thermal ALD of IrAl on Al/Ir-terminated IrAl(110) from Ir(C2H4)2Cp, then Al(C2H5)3, doses: 10 Pa for 2 s then 100 Pa for 10 s, with 5 s purges by a mean-field microkinetic model on RPBE//rev-vdW-DF2 (worse than guessing on published processes) (remark: this model missed its lab check; the model has no sink for the precursor's carbon, so any that stays limits growth; no growth of IrAl, with solid C favoured; that may be false, as this functional puts deposition too far uphill) → net growth per cycle (GPC) of Al at 400 °C 0.00 atoms/nm², net growth per cycle (GPC) of Ir at 400 °C 0.00 atoms/nm²
a-InGaZnO (In:Ga:Zn = 5:1:6), O atom (bonded to 2 In and 2 Zn; 3.02 Å from the defect) at an O vacancy (charge +2; the missing O was bonded to 2 In and 2 Zn; nearest metals Zn at 2.3 Å, In at 2.4 Å, Zn at 2.5 Å, In at 2.6 Å and Zn at 3.0 Å) by LAK on r2SCAN geometries (remark: such values missed their lab check; a learned potential made the glass) → C_Q (e²qQ/h) of ¹⁷O 1.84 MHz
monoclinic ZrO$_{2}$ (#14), C–Mg complex (CO–MgZr), charge +2, at a 3-fold site of O, C1 symmetry, local vibrational mode: the 2nd highest of 3, mainly a stretch of O-C by r²SCAN (remark: its lab check passed, but had no case like this) → change in harmonic wavenumber when the defect's carbon-12 atom is replaced by carbon-13 -25.8 cm^-1, Δω$_{harm}$ (¹⁶O → ¹⁸O at an O site 1.34 Å from the defect C) -20.6 cm^-1
regular Ga-O bond near the interface of amorphous Al2O3 on β-Ga2O3(-201), 1.8 Å into the β-Ga2O3 from interface 1, total charge 0, reaction: Ga-O + H2 → Ga-H + H-O by r²SCAN (remark: one path at one site in one model; an end point may not be fully relaxed; the reactants have a lower arrangement; the products have a lower arrangement; only H's modes are counted; not checked against measurements) → zero-point energy contribution to the forward reaction barrier for hydrogen (¹H) -0.062 eV, ΔZPE of the forward barrier for D -0.044 eV, zero-point contribution to the barrier of the back reaction with hydrogen -0.080 eV, change in reverse barrier height due to zero-point energy, D case -0.057 eV, reaction ZPE change, products minus reactants, with ¹H 0.019 eV, zero-point energy contribution to ΔE of reaction, with deuterium 0.013 eV
Al$_{2}$Cl$_{6}$ on clean Cu(111), 1.14 intact molecules per nm² by r2SCAN+rVV10 (remark: partly dissociated, with a bond stretched by over 18%; at best metastable, as a reacted form is lower in r2SCAN+rVV10) → min. d(Al–Cu), adsorbate Al to surface Cu 2.50 angstrom, min. d(Cl–Cu), adsorbate Cl to surface Cu 2.53 angstrom, largest adsorption-induced change in Al-Cl bond length 3.245 angstrom
reaction Ir(acac)(CO)2* → Ir(CH3C(O)CC(CH3)O)(CO)2* + H* on Ir(111) precovered with 5.0 O per nm², 1.61 nm² cell, acac: acetylacetonate by rev-vdW-DF2 (remark: this method puts whole depositions too far uphill) → reaction energy relative to isolated adsorbed species, without coadsorbate interactions -0.14 eV
amorphous InGaZnO4 of low density (5.53 g/cm³), O atom (bonded to 2 In, 1 Ga and 1 Zn; to 1 In, 1 Ga and 2 Zn without the defect; 3.09 Å from the defect) at an O vacancy holding one H (charge -1; as H on metal; the missing O was bonded to 1 In and 2 Zn; nearest metals Zn at 1.2 Å, In at 1.9 Å, Zn at 2.1 Å, Ga at 3.1 Å and Zn at 3.7 Å) by r²SCAN (remark: not checked against measurements; a learned potential made the glass; metals trap two of the electrons, and in HSE06 such forms are almost never as stable as charge +1; includes a lasting rearrangement of the glass; without the cell's charged background, about 0.2 eV higher per unit of positive charge; with the core hole its sign may differ) → initial-state O 1s core-level binding energy shift relative to the O average in the defect-free film 0.23 eV, defect-induced initial-state shift in the O 1s binding energy of the same atom -0.17 eV
gaseous InMe(OMe)2, name: dimethoxo(methyl)indium by ωB97M-V without VV10//ωB97X-D3(BJ) → molecular dipole moment 0.91 D
RuAl (Pm-3m), W on Al's site at the top of the slip by [001] on (110) by r²SCAN (remark: this method probably overstates the magnetism) → magnetic moment of the tungsten atom on the lattice site closest to the fault 0.04 Bohr magnetons, magnetic moment of the tungsten atom at a site remote from the fault plane 0.00 Bohr magnetons
zincblende BN, Co substitutional on B (CoB) by HSE (remark: this method missed its lab check) → lowest thermodynamically stable charge state -1 e
SiC (#186), (5,2) stacking fault on (0001), 4H polytype, Zhdanov stacking sequence running towards the silicon face, periodically repeated at 48 Å intervals by HSE06 on r2SCAN geometries → calculated decrease in band gap 0.590 eV, valence band edge shift with respect to the perfect crystal 0.024 eV, conduction band offset relative to the perfect crystal (positive upward) -0.566 eV, calculated bandgap of the fault-free crystal 3.139 eV
diffusion of the interstitial H along the Σ7 (321)[-111] symmetric tilt grain boundary in diamond-cubic Si, net charge 0 e by HSE (remark: not checked against measurements) → energy of the segregated defect minus that of the same defect in bulk Si -1.06 eV